formula, space group, system, method, remark, result
"V_O defect in the interface region of a-SiO2 on a-InGaZnO4, interface model 2", -, "1.2 Å into the amorphous InGaZnO4 from interface 1, total charge +2, reaction: H in the O vacancy + H on a nearby anion → the vacancy + H2", r²SCAN, one path at one site in one model; the reactants have a lower arrangement; not checked against measurements, forward barrier 0.93 eV; reaction energy (final less initial state) 0.76 eV
amorphous SiO2 with 4.1 OH per nm², -, "reaction O-SiHMe(OEt)* + H2O → O-SiHMe(OH)* + EtOH (co-reactant's ligand exchange; following O-H* + SiHMe(OEt)2 → O-SiHMe(OEt)* + EtOH; the grafted Si is bonded to one O of the surface), 1.45 nm² cell", transition-state theory on r2SCAN+rVV10, this method missed its lab check on barriers; one patch of a glass that a learned potential made, "log10 of the rate constant of crossing the barrier in s⁻¹ (from the adsorbed state, 300 °C) 3.8; log10 of the rate constant of crossing the barrier in s⁻¹ (from the adsorbed state, 400 °C) 4.9"
Al, "Fm-3m, no. 225", "(111) cleavage with Nb replacing Al atoms at the fracture plane, 3.63 Nb per nm² or 1 per 4 primitive cells of the plane, neutral cell, cut between atomic planes 2.30 Å apart", r²SCAN, not checked against measurements, relaxed work of separation (both faces together) 2.06 J/m²
LuNiSi2, "Cmcm, no. 63", "r2SCAN structure, axes a < c < b", PBEsol + Boltzmann transport with a constant mean free path, the same calculation in r2SCAN missed its lab check; a component's sign depends on the scattering that is assumed, ordinary weak-field Hall coefficient at 295 K (negative if electron-like) (field along a) 3.07 ×10⁻¹⁰ m³/C; ordinary weak-field Hall coefficient at 295 K (negative if electron-like) (field along b) 0.652 ×10⁻¹⁰ m³/C; ordinary weak-field Hall coefficient at 295 K (negative if electron-like) (field along c) 0.610 ×10⁻¹⁰ m³/C; ordinary weak-field Hall coefficient at 295 K (negative if electron-like) (averaged over directions) 1.44 ×10⁻¹⁰ m³/C
CsCl-type RuAl(110) / O (28.6 atoms/nm²) / CsCl-type RuAl(110) stack, -, "listed from the bottom up, close-packed rows parallel", r²SCAN, an idealized interface; a lower structure may exist, net Bader charge per area of the O -50.4 e/nm²
non-crystalline In–Ga–Zn oxide with [In]:[Ga]:[Zn] = 2:2:1, -, "O atom (bonded to 2 Ga and 1 Zn; 3.03 Å from the defect) at interstitial H (charge +1; as a hydroxyl; nearest metals Ga at 2.3 Å, Zn at 2.6 Å, Ga at 2.9 Å, In at 3.1 Å and Ga at 3.2 Å)", HSE06 on r2SCAN geometries, such values missed their lab check; a learned potential made the glass; includes a lasting rearrangement of the glass, quadrupole coupling C_Q of ¹⁷O 5.50 MHz
gaseous InH2I⁺, -, "doublet, cation of: dihydridoiodoindium", ωB97X-D3(BJ), -, zero-point energy 0.351 eV
zb-GaN:Nd with Nd on 4.17% of cation sites, -, "stress-free, one quasi-random Ga46Nd2N48 cell", r2SCAN+rVV10, not checked against measurements, energy relative to the wurtzite phase 19.8 meV per formula unit
Y2CdGe2, "P4/mbm, no. 127", r2SCAN structure, r2SCAN+SOC, -, "product ρλ of resistivity and mean free path (constant mean free path, along a) 39.7 ×10⁻¹⁶ Ω m²; product ρλ of resistivity and mean free path (constant mean free path, along c) 21.4 ×10⁻¹⁶ Ω m²; product ρλ of resistivity and mean free path (constant mean free path, from the conductivity's mean over directions) 30.9 ×10⁻¹⁶ Ω m²"
oxidative attack of HOCl on the Ge–Si bond of the GeH2(SiH3)–SiH3 cluster model of SiGe in water, -, "3 further explicit waters, etchant at 1 mol/L, one-step oxidation", LC-ωPBE-D3(BJ)/SMD//B3LYP-D4, this method missed its lab check, "Gibbs energy of the reactant complex relative to the separated reactants (25 °C) 28.9 kJ/mol; Gibbs energy of the transition state relative to the separated reactants (Ge-O forms, Si-O forms, Ge-Si breaks, O-Cl breaks and H transfer, 25 °C) 118.5 kJ/mol; Gibbs energy of the product complex relative to the separated reactants (25 °C) -331.9 kJ/mol"
interface-adjacent H interstitial in the Al2SiO5/GaN(0001) heterostructure, -, "5.1 Å into the GaN from interface 2, the N face, (000-1), of GaN against Al2SiO5, bonded to 1 Ga + 1 N at charge +1, bonded to 3 Ga at charge -1", HISS, one site in one model; one charge is only metastable; the same calculation in HSE06 missed its lab check, transition level above valence band of GaN (+1/0) 4.15 eV
clean tungsten (110) surface, -, "reaction [C5H7O2]* + MoOF4 → F* + [C5H7O2]MoOF3* at a full inhibitor layer of acetylacetone (enol) (bound by Hacac → C5H7O2* + ½ H2; 2.7 per nm²), 1.48 nm² cell", r2SCAN+rVV10, an unconfirmed saddle, Bader charge of the reacting W atom at the transition state 0.30 e; Bader charge of the reacting O atom at the transition state -1.15 e; Bader charge of the reacting Mo atom at the transition state 2.60 e; Bader charge of the reacting F atom at the transition state -0.76 e